DFT results

AlB2N2P (I-4m2); DFT-LDA; hole effective mass mh* harmonically averaged over directions: 0.395 m₀
CaPd2AsP3 (Imm2, No. 44), (001) in-plane biaxial strain of +2.4%; DFT (PBEsol) (remark: without LO-TO splitting); highest optical phonon frequency at Γ: 485 cm-1